Calculated properties

Within ωB97M-V//r2SCAN+rVV10, MeSH adsorbed on bare monoclinic HfO2(-111) (molecular adsorption, coverage 0.76 nm⁻²) (remark: not checked against measurements; at best metastable, as a reacted form is lower in r2SCAN+rVV10) is found to have an adsorption energy (negative if bound) of -1.09 eV.

The recoil ejection of SiCl from the surface of β-Si3N4(0001) with 6.0 NH2 and 6.0 NH per nm², then modified (NH2 replaced by Cl: 0.7 per nm²) (centre-of-mass kick of 37.37 eV on SiCl along the outward normal, anchored by 3 Si-N bonds, Si 2.30 Å under the highest atom, 1.50 nm² cell, 0 K, one trajectory, fragment defined as the kicked atoms plus attached ligands, excluding any that came off) was studied in r2SCAN molecular dynamics, where its magnetic moment within the departing fragment's atomic spheres (at 5.08 fs) equals 0.00 μB, its magnetic moment within the departing fragment's atomic spheres (at 10.23 fs) equals 0.00 μB, its magnetic moment within the departing fragment's atomic spheres (at 15.46 fs) equals 0.36 μB, its magnetic moment within the departing fragment's atomic spheres (at 21.62 fs) equals 0.07 μB, its magnetic moment within the departing fragment's atomic spheres (at 26.93 fs) equals 0.01 μB and its magnetic moment within the departing fragment's atomic spheres (at 33.24 fs) equals 0.02 μB.

The band of the bend of OH bonded to Si (mixed with the Si-O stretch of OH bonded to Si; the lower in wavenumber of 2 such; one mode per cell) at the reacting site after the step O-HfCl3* + H2O2 → O-HfCl2(OOH)* + HCl (earlier: HfCl4 binds at O-H and loses Cl as HCl) on SiO2(101) (α-cristobalite, 4.9 single silanols/nm²) (in-plane cell area of 1.6 nm²) was studied in r2SCAN+rVV10 (remark: such values missed their lab check in r2SCAN+rVV10; the product may have lower forms), where its harmonic wavenumber equals 871 cm-1.

Within rev-vdW-DF2//r2SCAN+rVV10, the reaction Si(SiH3)4(g) + H* → Si(SiH3)3* + SiH4(g) (exchange with a surface group; the two bonds swap partners) at a surface Si atom on H/Si(111) (A = 1.15 nm² per surface cell) (remark: not checked against measurements) is found to have an adsorption energy before reaction (negative if bound) of -0.37 eV, a reaction energy (from the separated reactants to the separated products) of -0.44 eV, a reaction energy (from the separated reactants to the adsorbed products, before desorption) of -0.55 eV and a desorption energy of the gaseous product of 0.11 eV.

The mean spectrum of 8 random O atoms in gallium zinc oxide (amorphous, 1 Ga per 5 Zn) (melt-quench model no. 6, without defects, 1 eV smearing, energy calibration from the experimental ZnO peak position) was studied in r2SCAN with half a core hole (remark: such values missed their lab check; a learned potential made the glass), where its onset of the O K-edge absorption (where the cross-section reaches 0.25 Mb) equals 532.12 eV, its centroid of the O K-edge absorption (over 528 to 548 eV) equals 538.80 eV and its peak energy of the O K-edge absorption (the only peak) equals 535.4 eV.

Within r2SCAN, Sr/Ge co-substituted wurtzite AlN with cation-site fractions of 8.33% Sr and 8.33% Ge (stress-free, one Al40Sr4Ge4N48 SQS, homogeneous ferroelectric reversal along the path through the layered-hexagonal nonpolar reference) (remark: not checked against measurements) is found to have a switching barrier of 332.6 meV per formula unit, an energy of the reversed state relative to the start, with the dopants left in place of 5.3 meV per formula unit and a spontaneous polarization (half the charge switched along c) of 130.0 μC/cm².

Within ωB97M-V/C-PCM//B3LYP-D4, the Nb-N bond-breaking reaction in wet etching of an oxidized niobium nitride surface (modeled as the cluster NbO(OH)2-NHNbO(OH)2) by aqueous HF2⁻ (3 additional explicit water molecules, 1 M etchant, pathway in which the metal first binds the incoming group) (remark: this method missed its lab check; the change with temperature is unreliable; the vibrations don't confirm a saddle; the metal has fewer neighbors than in many solids, so may react far more easily than its film; the metal may hold too few waters; ωB97M-V's barriers on metals are below measured ones; forms with a further bridge, which can be much lower, were left out) is found to have a log10 of the Eyring rate per bond in s⁻¹ (80 °C, 1 mol/L of etchant) of 7.6.

substitutional Be on the Ta site in amorphous Cu50Ta50 (site average) was studied in r2SCAN (remark: not checked against measurements; a learned potential made the glass; only 2 sites gave a value; sites were chosen for an easy hop of the host's atom), where its binding energy to a neighbouring Ta vacancy (positive if they attract) equals -0.38 eV and its barrier to hop into a neighbouring Ta vacancy equals 0.33 eV.

the reaction Sc(acac)3* → Sc(CH3C(O)CHC(CH2)O)(acac)2* + H* on Al/Sc-terminated Al3Sc(111) precovered with 3.4 C2H5 per nm² (2.03 nm² cell, acac: acetylacetonate) was studied in rev-vdW-DF2 (remark: this method missed its lab check on clean surfaces' barriers; the layer rearranges into a higher form than its reference, and a lower one may exist), where its activation barrier from the adsorbed reactant equals 1.08 eV.

Ge–O bond breaking by H3PO4(aq) in the oxide of SiGe modeled as a Ge(OH)3-OSiH3 cluster (no further explicit waters, etchant at 1 mol/L, associative path) was studied in r2SCAN-D4/SMD//B3LYP-D4 (remark: this method missed its lab check), where its Gibbs energy of the reactant complex relative to the separated reactants (25 °C) equals 10.3 kJ/mol, its Gibbs energy of the first transition state relative to the separated reactants (Ge-O forms and H transfer, 25 °C) equals 33.7 kJ/mol, its Gibbs energy of the intermediate relative to the separated reactants (adduct, 25 °C) equals 29.3 kJ/mol, its Gibbs energy of the second transition state relative to the separated reactants (Ge-O breaks, 25 °C) equals 35.8 kJ/mol and its Gibbs energy of the product complex relative to the separated reactants (25 °C) equals 14.6 kJ/mol.

Within PBE0-D3(BJ)/SMD//B3LYP-D4, the rupture of the Si–N linkage upon HF2⁻ attack on SiF3–N(SiH3)2 (a molecular model of silicon nitride) in aqueous media (1 M etchant, 4 more waters treated explicitly, associative channel) (remark: this method missed its lab check) is found to have a Gibbs energy of the third intermediate relative to the separated reactants (adduct, 25 °C) of -49.7 kJ/mol, a Gibbs energy of the fourth transition state relative to the separated reactants (Si-N breaks, 25 °C) of -46.5 kJ/mol and a Gibbs energy of the product complex relative to the separated reactants (25 °C) of -64.5 kJ/mol.

Within HSE06, H_i–Mn_Ga in GaN (gallium mononitride) (charge 0, spin 5/2, about C3v symmetry, nucleus: Ga with 4 N at 1.93 to 1.95 Å, 3.85 Å from the atom with the most spin, mean of 3 alike) (remark: the isotropic part lacks core polarization) is found to have a principal ⁶⁹Ga hyperfine value (smallest in size) of -0.28 MHz, a principal ⁶⁹Ga hyperfine value (middle in size) of -1.08 MHz and a principal ⁶⁹Ga hyperfine value (largest in size) of -1.20 MHz.